DFT results

When LaSeS (space group Cm) is calculated with r2SCAN+D4 (remark: doubtful: it includes the strain energy of another functional's geometry), the ΔE_mix vs. Immm LaSe2 and Immm LaS2 is 16.35 meV atom⁻¹.